First-principles data

DFT (r2SCAN) run on Ag5 Ca3 (P-62m) finished: calculated band gap = 0.00 eV